Computed values

formula; case; theory; remark; magnitude of the energy change of the defect from one domain to the other [eV]
Al in place of Hf paired with a vacancy of O at the 180° domain wall on (100) in polar orthorhombic (Pca21) Hf0.5Zr0.5O2; with the tetragonal pattern kept and the polar layers in register, cations ordered in planes that alternate along c, charge +1, defect at (0, 0, 0) and (0.25, -0.25, 0.25) of the non-polar parent's cell, 3-fold O site, one defect per 51 Å² of wall; PBEsol on r²SCAN+rVV10 geometries; "not checked against measurements; the defect partly reverses its neighbours; the defect changes its form as the wall passes; uncorrected for its images' field, which can attract the wall"; 0.369
Y_Hf–V_O complex at the 180° (010) domain wall in orthorhombic Pca2_1 Hf0.5Zr0.5O2; with the tetragonal pattern reversed and the polar layers in register, which is locally Pbca, cations ordered in planes that alternate along c, charge +1, defect at (0, 0, 0) and (-0.25, -0.25, 0.25) of the non-polar parent's cell, 3-fold O site, one defect per 53 Å² of wall; LDA on r²SCAN+rVV10 geometries; "not checked against measurements; uncorrected for its images' field, which can attract the wall; the defect changes its form as the wall passes"; 0.001
substitutional nitrogen at the O site in the 180° polarization domain wall lying on (100) in Pca2_1 Hf0.5Zr0.5O2; with the tetragonal pattern reversed and the polar layers in register, cations ordered in planes that alternate along c, charge -1, defect at (0.25, 0.25, 0.25) of the non-polar parent's cell, 4-fold O site, one defect per 51 Å² of wall; HSE06 on r²SCAN+rVV10 geometries; "not checked against measurements; uncorrected for its images' field, which can attract the wall"; 0.004
substitutional hydrogen at the O site in the 180° polarization domain wall lying on (100) in Pca2_1 HfO2; with the tetragonal pattern reversed and the polar layers in register, charge +1, defect at (0.25, 0.75, 0.25) of the non-polar parent's cell, 3-fold O site, one defect per 51 Å² of wall; LDA on r²SCAN+rVV10 geometries; "not checked against measurements; uncorrected for its images' field, which can attract the wall"; 0.000
Al_Hf–V_O complex at the 180° (100) domain wall in orthorhombic Pca2_1 HfO2; with the tetragonal pattern reversed and the polar layers in register, charge +1, defect at (0, 0, 0) and (0.25, -0.25, 0.25) of the non-polar parent's cell, 3-fold O site, one defect per 51 Å² of wall; HSE06 on r²SCAN+rVV10 geometries; "not checked against measurements; the defect changes its form as the wall passes; uncorrected for its images' field, which can attract the wall"; 0.017
La_Hf–V_O at the head-to-tail 90° (011) DW in o-HfO2 (Pca21); a twin that exchanges b and c, by the operation (a,c,b), charge +1, defect at (0.5, 0, 0.5) and (0.25, -0.25, 0.75) of the non-polar parent's cell, 3-fold O site, one defect per 74 Å² of wall; HSE06 on r²SCAN+rVV10 geometries; "not checked against measurements; the periodic cell distorts the wall's potential step; uncorrected for its images' field, which can attract the wall"; 0.240
missing O atom at the (010) 180° domain wall of ferroelectric orthorhombic Hf0.5Zr0.5O2 (space group Pca2₁); with the tetragonal pattern kept and the polar layers in register, cations ordered in planes that alternate along c, at +1% biaxial strain across the polar axis, charge +2, defect at (0.25, 0.75, 0.25) of the non-polar parent's cell, 3-fold O site, one defect per 53 Å² of wall; PBEsol on r²SCAN+rVV10 geometries; "not checked against measurements; the periodic cell distorts the wall's potential step; uncorrected for its images' field, which can attract the wall"; 0.007
a vacancy of O at the 180° domain wall on (100) in polar orthorhombic (Pca21) HfO2; with the tetragonal pattern kept and the polar layers in register, charge 0, defect at (0.25, 0.25, 0.25) of the non-polar parent's cell, 4-fold O site, one defect per 51 Å² of wall; HSE06 on r²SCAN+rVV10 geometries; not checked against measurements; 0.004
La in place of Hf paired with a vacancy of O at the 180° domain wall on (110) in polar orthorhombic (Pca21) Hf0.5Zr0.5O2; with the tetragonal pattern reversed and the polar layers in register, cations ordered in planes that alternate along c, charge +1, defect at (0, 0, 0) and (0.25, -0.25, 0.25) of the non-polar parent's cell, 3-fold O site, one defect per 74 Å² of wall; PBEsol on r²SCAN+rVV10 geometries; "not checked against measurements; the defect changes its form as the wall passes; uncorrected for its images' field, which can attract the wall"; 0.000
Y_Hf–V_O at the head-to-tail 90° (011) DW in o-HfO2 (Pca21); a twin that exchanges b and c, by the operation (a,c,b), charge +1, defect at (0.5, 0, 0.5) and (0.25, -0.25, 0.75) of the non-polar parent's cell, 3-fold O site, one defect per 74 Å² of wall; r²SCAN on r²SCAN+rVV10 geometries; "not checked against measurements; the periodic cell distorts the wall's potential step; uncorrected for its images' field, which can attract the wall"; 0.078
Ba_Al substitutional defect at the 180° DW on (10-10) in wz-AlN; zigzag-type IDB*, defect charge state -1, defect coverage of one per 93 Å² of wall; LDA on r²SCAN+rVV10 geometries; "not checked against measurements; uncorrected for its images' field, which can attract the wall"; 0.000
Al in place of Zr paired with a vacancy of O at the 180° domain wall on (100) in polar orthorhombic (Pca21) ZrO2; with the tetragonal pattern reversed and the polar layers in register, charge +1, defect at (0, 0, 0) and (0.25, -0.25, 0.25) of the non-polar parent's cell, 3-fold O site, one defect per 51 Å² of wall; HSE06 on r²SCAN+rVV10 geometries; "not checked against measurements; the defect changes its form as the wall passes; uncorrected for its images' field, which can attract the wall"; 0.007
Si in place of Hf at the head-to-tail 90° domain wall on (011) in polar orthorhombic (Pca21) HfO2; a twin that exchanges b and c, by the operation (a,c,b), charge 0, defect at (0.5, 0.5, 0) of the non-polar parent's cell, one defect per 74 Å² of wall; HSE06 on r²SCAN+rVV10 geometries; not checked against measurements; 0.013